[r²SCAN] GaSe, doped with 10^17.4 cm⁻³ Cd, grown at 900 °C with anion share 0.9 and 10^−2.5 bar of hydrogen (remark: in holes, at the solubility limit): log10 of the doping limit per cm³ = 17.61